DFT results

Crystal; System; Theory; Lowest Wiberg bond order from Hf to the ligand's carboxyl O; Highest Wiberg bond order from Hf to the ligand's carboxyl O; Lowest Wiberg bond order from Hf to hydroxide; Highest Wiberg bond order from Hf to hydroxide; Lowest Wiberg bond order from Hf to water; Highest Wiberg bond order from Hf to water
[Hf(C4H4O4)(OH)2(H2O)2]⁰(aq); "octahedral, singlet, ligand bound by 2 carboxyl O; ligand, in any protonation state: succinate"; ωB97M-V/SMD//B3LYP-D4 with no outer waters; 0.54; 0.59; 0.90; 0.91; 0.30; 0.34